Calculated properties

Crystal  Symmetry  Case  Theory  Remark  Highest Γ-point phonon frequency [1/cm]
Rb<sub>2</sub>AgRhH<sub>6</sub>  P-3m1  -1.5% biaxial strain in the (0001) plane  DFT-PBEsol  without LO-TO splitting  1828
HfNiAs  P6<sub>3</sub>/mmc  -  DFT-PBEsol  without LO-TO splitting  345
YAgAs  P63/mmc  -  DFT-PBEsol  without LO-TO splitting  217
In3GaSe3S  R3m  -  r2SCAN+D3(BJ)  without LO-TO splitting  278
RbCu<sub>3</sub>SSe  P3m1  on the lattice of CsCu3SSe  DFT-r2SCAN  without LO-TO splitting  396
BaVF<sub>6</sub>  R-3m  -  DFT-r2SCAN  without LO-TO splitting  628
InGa<sub>3</sub>AlN<sub>5</sub>  R3m  -  DFT-r2SCAN  without LO-TO splitting  786
InAl3P3Sb  Pmm2  +1.5% biaxial strain in the (001) plane  DFT-r2SCAN  without LO-TO splitting  417
Zn<sub>3</sub>Cu  I4/mmm  -  DFT-r2SCAN  without LO-TO splitting  212
K2CdSnS4  I-4  at 0.5 GPa  DFT-PBEsol  without LO-TO splitting  351
CdZn4Se2Te3  R3m  +2% uniaxial strain along [1-100]  DFT-r2SCAN  without LO-TO splitting  223
Ti<sub>3</sub>Ge  I4/mmm  -  DFT-HSE06  without LO-TO splitting  315